Computed values

the reaction CH3N(CH2)CHCH* → CH3N(CH)CHCH* + H* on Co/Si-terminated CoSi2(110) was studied in rev-vdW-DF2 (remark: not checked against measurements), where its reaction energy with each species adsorbed separately equals 0.04 eV.
Within HSE06-D3(BJ)//r2SCAN+rVV10, the reaction O-Si(SiCl3)Cl2* + H2O → O-SiCl2(OH)* + SiHCl3 (co-reactant's ligand exchange; following O-H* + Si2Cl6 → O-Si(SiCl3)Cl2* + HCl; the grafted Si is bonded to one O of the surface; SiCl3 = trichlorosilyl) on α-cristobalite SiO2(101) at a hydroxyl coverage of 4.9 nm⁻² (one OH per silanol Si) (A_cell = 1.63 nm²) (remark: not checked against measurements; other bonds change too) is found to have a net energy change from isolated reactants to isolated products of -0.67 eV, a pre-desorption reaction energy E_rxn (vs. separated reactants) of -1.26 eV and a desorption energy of the gas-phase product of 0.59 eV.